We ran r2SCAN+D4 on the (0001) surface of Pt3Te2 [R-3m] and found that its γ_surf is 0.3 J/m^2.

We ran r²SCAN on LaBi3Ge3Se3S9 [Cc] and found that its formation energy from the elements is -0.7 eV atom⁻¹.

We ran r²SCAN on the (001) surface of SrTiPd2Sb2 [No. 122] (remark: may be polar) and found that its γ_surf is 1.0 J/m^2.

When Zn3In20SnO32 [No. 215] is calculated with r2SCAN+rVV10, the spectral width of the transparent region above the lowest plasmon frequency is 0.00 eV, the photon-energy span of the hyperbolic band is 0.00 eV, the chroma C* is 9, the CIE L* is 28, the color coordinate a* is 5 and the b* value is -7.